Computed values

1. PtNiCu2Al6 (space group P3m1): AM05 (remark: doubtful: it includes the strain energy of another functional's geometry) formation energy -0.49 eV/atom